Computed values

* triclinic InPSe₂S₂ in P1: r2SCAN+rVV10 NN P–S separation 2.05 angstrom, NN P–Se separation 2.21 angstrom, NN In–S separation 2.51 angstrom